{"formula": "Be2 N3 Nb1", "sg": "P61, No. 169", "xc": "DFT (r2SCAN)", "atomic volume [Å^3/atom]": 9.6}
{"formula": "Ag3 Nb3 O10 Sr1", "sg": "Fmm2, No. 42", "xc": "DFT (PBE)", "atomic volume [Å^3/atom]": 14.2}
{"formula": "VOBr (vanadium(III) oxybromide)", "sg": "R-3m, No. 166", "xc": "r2SCAN+rVV10", "theoretical minimum vertical gap of the isolated monolayer minus its band gap [eV]": 0.14, "single-layer E_vac − E_VBM (E_vac − EF for a metal) [eV]": 5.51, "vacuum-level shift from one side of a freestanding layer to the other [eV]": 0.00, "theoretical ΔEg (free-standing 1L − bulk) [eV]": 0.05, "net magnetic moment per unit area of a freestanding monolayer [μB per nm²]": 39.3}
{"formula": "Co7 Pt1", "sg": "P4/mmm, No. 123", "xc": "DFT (r2SCAN)", "atomic volume [Å^3/atom]": 11.5}
{"formula": "Ca1 Fe1 H6 Sr1", "sg": "F-43m, No. 216", "xc": "DFT (PBE)", "net magnetization [μB/atom]": 0.00}
{"formula": "K1 Mn2 N5 Ta2", "sg": "Cmc21, No. 36", "xc": "r2SCAN+rVV10", "E_f [eV/atom]": -0.92}
{"formula": "LaYSnI2", "sg": "P2/m", "xc": "hybrid DFT (HSE06)", "theoretical Eg [eV]": 0.36}
{"formula": "C3 Ta3 V1", "sg": "R3m, No. 160", "xc": "r2SCAN+rVV10", "density [g/cm^3]": 12.84, "energy above the convex hull of competing phases [meV/atom]": 37, "atomization energy per atom [eV/atom]": 8.27, "DOS at EF [per eV per atom]": 0.28}
{"formula": "B2 Ba1 Hf1 O6", "sg": "R-3m, No. 166", "xc": "r2SCANh", "E_f [eV/atom]": -3.22}
{"formula": "CaLa3Mn3I", "sg": "R-3m", "xc": "DFT (PBE)", "density [g/cm^3]": 5.76, "energy above the convex hull of competing phases [meV/atom]": 472, "atomization energy per atom [eV/atom]": 3.30, "DOS at EF [per eV per atom]": 1.28}
{"formula": "Ba1 Cd1 O8 S2", "sg": "C2, No. 5", "xc": "an optimally tuned hybrid (PBE-based)", "SR exact-exchange weight from optimal tuning [%]": 38.9, "⟨r²⟩ − ⟨r⟩² of the Wannier function used for tuning [Å²]": 3.22}
{"formula": "spinel Y2CdS4", "xc": "DFT (r2SCAN)", "E_f [eV/atom]": -1.95}
{"formula": "PbS (lead sulfide)", "sg": "P21/m, No. 11", "xc": "DFT (r2SCAN)", "density [g/cm^3]": 4.29, "atomization energy per atom [eV/atom]": 3.46, "experiment": "PbS (Fm-3m): cohesive energy = 574.2 kJ/mol (298.15 K, atomisation enthalpy at 298 K); PbS (galena, Fm-3m): density = 7.6 g/cm³"}
{"formula": "Sn1 Zr3", "sg": "Pm-3m, No. 221", "xc": "DFT (r2SCAN)", "E_f [eV/atom]": -0.39}
{"formula": "F6 Fe1 Pb2", "sg": "Cmce, No. 64", "xc": "r2SCAN+U", "net magnetization [μB/atom]": 0.00}
{"formula": "KRu2Ge2", "sg": "I4/mmm", "xc": "DFT (r2SCAN)", "density [g/cm^3]": 6.35, "energy above the convex hull of competing phases [meV/atom]": 97, "atomization energy per atom [eV/atom]": 4.37, "DOS at EF [per eV per atom]": 0.61}